amorphous HfO2 with 6.7×10¹⁴ OH/cm², reaction O-H* + Mo(PhEt)2 → O-Mo(PhEt)(PhEt·H)* (Mo(PhEt)2 = bis(ethylbenzene)molybdenum), 10 Pa gas pressure, 1.19 nm² cell by transition-state theory on r2SCAN+rVV10 (remark: this method missed its lab check on sticking probabilities; a lower path may exist; crowded by its periodic images; one patch of a glass that a learned potential made; the product can fall back, so it assumes a further step that takes 1 s) => lg(r_net / s⁻¹) per site, competing pathways excluded, T = 150 °C -6.9, lg(r_net / s⁻¹) per site, competing pathways excluded, T = 250 °C -7.3, lg(r_net / s⁻¹) per site, competing pathways excluded, T = 350 °C -8.6, lg(r_net / s⁻¹) per site, competing pathways excluded, T = 450 °C -9.6